First-principles data

Task: estimate the r2SCAN on HSE06 geometries result for an O vacancy defect complexed with a substitutional P impurity at the Si site in alpha-quartz O2Si (P3221, No. 154) (charge 0, spin 1/2, about C1 symmetry, nucleus: O with 1 P at 1.60 Å and 1 Si at 1.63 Å, 3.13 Å from the atom with the most spin) (remark: in a test radical the isotropic part was over 25% off the all-electron value).
Answer: isotropic ¹⁷O hyperfine coupling a 7.27 MHz and axial ¹⁷O hyperfine coupling b (A∥ = a + 2b) -3.20 MHz

Task: estimate the DD-PBE0 on HSE06 geometries result for a substitutional F impurity at the O site in baddeleyite-type HfO2 (charge 0, spin 1/2, on the O site with 3 Hf at a mean 2.08 Å, about C1 symmetry, nucleus: O with 4 Hf at 2.12 to 2.28 Å, 2.13 Å from the atom with the most spin).
Answer: isotropic ¹⁷O hyperfine coupling a -4.03 MHz, axial ¹⁷O hyperfine coupling b (A∥ = a + 2b) -7.11 MHz, quadrupole coupling eQVzz/h of ¹⁷O 0.41 MHz and net spin on the atom (in its Voronoi cell) 0.089 electrons